Computed values

transition-state theory on r2SCAN+rVV10 gives the reaction Ge-H* + BuSH → Ge-SBu* + H2 (BuSH = butanethiol) on Si0.5Ge0.5(100), with OH on each dimer's Si and H on its Ge, on alternate sides of the row (1.22 nm² cell, gas at 10 Pa) (remark: this method missed its lab check on sticking probabilities; one random arrangement of the alloy; with estimated vibrations) a log10 of the prefactor of the reaction from the adsorbed state in s⁻¹ (250 °C) of 12.1 and a log10 of the rate constant of the reaction from the adsorbed state in s⁻¹ (250 °C) of -3.5.
DFT-r2SCAN gives Ga/Nb co-substituted Pca2₁ ZrO2 (Ga on 3.12% of cation sites, Nb on 3.12% of cation sites) (zero external stress, random alloy modelled by one Zr30GaNbO64 SQS) a mean static permittivity (at fixed strain) of 26.9, a static permittivity along the long axis a (at fixed strain) of 21.9, a static permittivity along b (at fixed strain) of 29.2 and a static permittivity along the polar axis c (at fixed strain) of 29.6.
CCSD(T)//ωB97X-D3(BJ) predicts that the gas-phase dissociative electron attachment e⁻ + dioxane → C4H7O2 (SMILES [CH]1COCCO1) + H⁻ (parent molecule: 1,4-dioxane) (remark: not checked against measurements) has a thermochemical threshold energy at 0 K of 3.40 eV.
rev-vdW-DF2 gives Co(CO) on CoSi2(111) with Si termination and an O precoverage of 8.1 per nm² (in-plane cell area 1.12 nm²) (remark: the surface itself rearranges; the layer rearranges into a lower form than its reference; an adsorbed state may be short-lived; the layer has a lower arrangement that the search missed; the search may have missed a lower arrangement of the layer; may include a further rebuilding of the surface) a shortest bond from adsorbate Co to surface Si of 2.21 Å, a shortest bond from adsorbate Co to surface Co of 2.61 Å, a Co-C bond length within the adsorbate of 1.76 Å and a C-O bond length within the adsorbate of 1.15 Å.
B2GP-PLYP-D3(BJ)//ωB97X-D3(BJ) gives dissociative ionization of gaseous ZrOCl2 into ZrOCl + Cl⁺ + 2 e⁻ by electron impact (remark: not checked against measurements) a thermochemical threshold energy at 0 K of 17.95 eV.
B2GP-PLYP-D3(BJ)//ωB97X-D3(BJ) gives gaseous MoF2Cl2 (name: dichlorodifluoromolybdenum) (remark: not checked against measurements) a vertical ionization energy of 9.17 eV, an adiabatic ionization energy of 8.94 eV, a vertical electron affinity of 1.43 eV, an adiabatic electron affinity of 2.53 eV and an anion vertical detachment energy of 3.61 eV.
optB88-vdW//r2SCAN+rVV10 gives the reaction [C4H12NSi]* + Ru(tmm)(CO)3 → [C4H12NSi]Ru(tmm)(CO)2* + CO (Ru(tmm)(CO)3 = tricarbonyl(trimethylenemethane)ruthenium) at a full inhibitor layer of bis(dimethylamino)dimethylsilane (bound by SiMe2(NMe2)2 + H* → SiC4H12N* + C2H7N; 2.0 per nm²), less one molecule per cell, on amorphous TiO2 with 4.1 OH per 100 Å² of surface (A = 1.46 nm² per cell) (remark: not checked against measurements; one patch of a glass that a learned potential made) a reaction energy (from the separated reactants to the adsorbed products) of 0.74 eV and a reaction energy (from the separated reactants to the separated products) of 1.06 eV.
scalar-relativistic r2SCAN predicts that the Rb + W system (two neutral atoms in free space) (lowest unrestricted SCF solution located) has a net number of unpaired spins (0.35 Å apart) of 3, a net number of unpaired spins (0.4 Å apart) of 1, a net number of unpaired spins (0.45 Å apart) of 1, a net number of unpaired spins (0.5 Å apart) of 1, a net number of unpaired spins (0.6 Å apart) of 1 and a net number of unpaired spins (0.7 Å apart) of 1.